Simulation summary

ScInAlN3 (P3m1) | PET-OMat-S (machine-learned potential) | bulk modulus K: 192 GPa
face-centered cubic Pd | AM05 | bulk modulus K: 204 GPa; vs observed: bulk modulus = 190.9 GPa (fcc)
Al4N3P (P-43m) | PET-OMAD-S (machine-learned potential) | bulk modulus K: 158 GPa
HfSnSi$_{2}$O$_{8}$ (I-4m2, no. 119) | MACE-MPA-0 (machine-learned potential) | bulk modulus K: 205 GPa